Computed values

## Sr3AuN (Pm-3m)
r2SCAN+rVV10 results
states at Fermi level with spin-orbit coupling: 0.47 per eV per atom

## CaCePa$_2$O$_8$ (I$\bar{4}$m2)
HSE06 results
theoretical least direct gap: 3.53 eV
theoretical band gap with spin-orbit coupling: 3.46 eV
theoretical least direct gap with spin-orbit coupling: 3.46 eV

## Ba3AsN (Pnma)
r2SCAN+rVV10 results
mean Bader basin volume (Ba): 29.1 Å³
mean Bader basin volume (As): 47.1 Å³
mean Bader basin volume (N): 20.1 Å³

## Fe$_2$Pt$_2$Cu (C2/m)
r2SCAN with spin–orbit coupling results
magnetic anisotropy constant: 3.49 MJ/m³
magnetic anisotropy energy: 0.74 meV per magnetic atom
magnetic anisotropy field: 7.3 T
magnetic hardness parameter: 1.74
bound on the energy product: 289 kJ/m³
spin magnetisation: 1.20 T

## SrPd$_3$Si (Imma)
r2SCAN results
resistivity times mean free path along worst axis: 24.8 ×10⁻¹⁶ Ω m²

## TaFe$_4$Ag (F$\bar{4}$3m)
r2SCAN results
mean Bader basin volume (Ta): 15.2 Å³
mean Bader basin volume (Fe): 12.2 Å³
mean Bader basin volume (Ag): 16.7 Å³

## Cu2O2F (I4/mmm)
r2SCAN results
reflectance (450 nm): 36 %
reflectance (550 nm): 56 %
reflectance (633 nm): 61 %
reflectance (650 nm): 61 %

## BiMn3O8 (P4332)
r2SCAN+U results
magnetisation: 0.61 T

## Nb$_2$MnPd (P4/mmm)
r2SCAN results
plasma frequency: 4.32 eV
rms Fermi velocity: 5.13 ×10⁵ m/s
resistivity times mean free path: 14.1 ×10⁻¹⁶ Ω m²
lowest plasma frequency: 2.14 eV
highest plasma frequency: 5.08 eV
resistivity times mean free path along best axis: 10.3 ×10⁻¹⁶ Ω m²

## BiCoRhO$_6$ (P312)
r2SCAN+U results
unscreened plasma energy of free electrons: 2.10 eV
least unscreened plasma energy over polarisations: 1.58 eV
lowest plasmon: 1.76 eV
width of clear window above plasmon: 0.00 eV
sunlight absorbed by an opaque piece: 61 %
daylight through a 10 nm film: 70 %

## C11H16BNO4 (P21)
r2SCAN+rVV10 results
hole mass (along a): 1.8 m_e
hole mass (along b): 23 m_e

## Cu3Au2Zn3 (Pmmm)
r2SCAN results
absorption of a small sphere in water (400 to 700 nm): 22 μm²/μm³
absorption of a small sphere in water (700 to 1350 nm): 0.80 μm²/μm³

## Ni2GeSe4 (Pnma)
r2SCAN results
electron mass (along b): 1.4 m_e
electron mass (along c): 2.9 m_e
electron mass (along a): 7.7 m_e

## Ti$_2$Ta$_3$Si$_4$ (P2$_1$/c)
r2SCAN results
states at Fermi level with spin-orbit coupling: 0.36 per eV per atom
cohesive energy with spin-orbit coupling: 6.30 eV/atom

## YbPd5Al2 (I4/mmm)
r2SCAN results
electrons per atom (filled shells, Yb 5d): 2.0
band centre from the Fermi level (filled shells, Yb 5d): -2.92 eV
electrons per atom (filled shells, Yb 4f): 13.5
band centre from the Fermi level (filled shells, Yb 4f): -1.06 eV
electrons per atom (filled shells, Pd 4d): 9.3
band centre from the Fermi level (filled shells, Pd 4d): -3.32 eV

## SrPtV$_2$O$_8$ (P$\bar{3}$m1)
r2SCAN shifted to the HSE06 gap results
onset of direct absorption at 1 per μm: 3.58 eV
theoretical onset above band gap: 0.16 eV
onset of direct absorption at 10 per μm: 3.58 eV
direct absorption at 589 nm: 0.00 per μm
efficiency of an ideal solar cell 0.5 μm thick by direct absorption: 0.9 %